Computed values

DFT-r2SCAN gives the rhombohedral K₃Li₄Lu₇SnO₁₆ (0001) surface in R3m (remark: may be polar) an E_surf of 0.5 J/m2.

DFT-r2SCAN gives the monoclinic AgBi₃O₆ (102̄) surface in P2₁/c (remark: may be polar) an E_surf of 0.7 J/m2.

DFT-r2SCAN gives the (112̄1) surface plane of hexagonal HoGa₂ (holmium digallide) in P6/mmm an E_surf of 1.4 J/m2.

DFT-r2SCAN predicts that the rhombohedral Sc₃Zr₂N₄ (101̄4) surface in R3̄m has an E_surf of 1.9 J/m2.

r2SCAN+rVV10 predicts that the monoclinic PbYBiZrO₆ (211̄) surface in Pc has an E_surf of 0.9 J/m2.

DFT-r2SCAN gives the monoclinic Pr₂FeAlN₄ (101) surface in P2₁/m an E_surf of 1.3 J/m2.

DFT-r2SCAN gives the (100) surface of LiAlSi in F-43m an E_surf of 0.7 J/m2.

DFT-r2SCAN predicts that the tetragonal TiTaB₂ (001) surface in I4₁md has an E_surf of 3.2 J/m2.

r2SCAN+rVV10 gives the orthorhombic CsNdCuTe₃ (130) surface in Cmcm (remark: perhaps lowered by a distortion) an E_surf of 0.4 J/m2.

r2SCAN+rVV10 predicts that the monoclinic TlNbI₃Br₂Cl (021) surface in Cc has an E_surf of 0.2 J/m2.

DFT-r2SCAN gives the monoclinic LiNbO₂F₂ (100) surface in P2₁ (remark: may be polar) an E_surf of 2.2 J/m2.

DFT-r2SCAN predicts that the (012) surface plane of orthorhombic InSBr (indium thiobromide) in Pmmn has an E_surf of 0.1 J/m2.

DFT-r2SCAN predicts that the tetragonal TlNi₄O₈ (110) surface in I4/m (remark: perhaps lowered by a distortion) has an E_surf of 0.7 J/m2.

DFT-r2SCAN predicts that the tetragonal Ba₄SrO₄ (116) surface in I4mm has an E_surf of 0.4 J/m2.

DFT-r2SCAN gives the monoclinic NaAl₄W₃Re₄O₂₇ (001) surface in P2₁ an E_surf of 1.1 J/m2.

DFT-PBEsol gives the (10-10) surface of Ti2GaN in P63/mmc an E_surf of 1.9 J/m2.

DFT-r2SCAN predicts that the (101) surface of GeS2 in I-42d has an E_surf of 0.6 J/m2.

DFT-r2SCAN gives the tetragonal Ta₄N₅ (001) surface in I4/m an E_surf of 1.5 J/m2.

DFT-r2SCAN gives the CaF2-type platinum dialuminide (111) surface an E_surf of 1.3 J/m2.

DFT-r2SCAN gives the (210) surface of YMnCo4 in F-43m an E_surf of 2.0 J/m2.

DFT-r2SCAN gives the tetragonal Ga₄SnSb₃ (110) surface in I4̄2m an E_surf of 0.6 J/m2.

r2SCAN+U predicts that the orthorhombic NaAg₃Bi₂Ni₄V₆O₂₄ (011) surface in I2₁2₁2₁ has an E_surf of 0.9 J/m2.

DFT-r2SCAN predicts that the hexagonal HoV₆Sn₆ (202̄1) surface in P6/mmm has an E_surf of 1.6 J/m2.

r2SCAN+rVV10 gives the orthorhombic Na₅InSe₄ (111) surface in Pbca an E_surf of 0.4 J/m2.

DFT-r2SCAN gives the cubic Hf₃TaNi₂ (100) surface in Fd3̄m (no spin) an E_surf of 2.3 J/m2.

DFT-r2SCAN predicts that the stannite Cu₂CdSiTe₄ (102) surface in I4̄2m has an E_surf of 0.4 J/m2.

DFT-r2SCAN predicts that the rhombohedral ordered Sn₀.₅Ge₀.₅ (011̄8) surface in R3̄m has an E_surf of 0.9 J/m2.

r2SCAN+rVV10 predicts that the triclinic KMoOCl₂F₃ (100) surface in P1̄ has an E_surf of 0.2 J/m2.

DFT-r2SCAN gives the (110) surface of Mg5Hg2Ga in I4/mcm an E_surf of 0.8 J/m2.

r2SCAN+rVV10 predicts that the cubic CsHgBr₃ (310) surface in Pm3̄m has an E_surf of 0.2 J/m2.

r2SCAN+rVV10 predicts that the (0001) surface of Tl2SrSb4Si4O20 in P-31m (another cut) has an E_surf of 1.1 J/m2.

DFT-r2SCAN predicts that the monoclinic LuTiTaO₆ (120) surface in P2₁/c has an E_surf of 1.3 J/m2.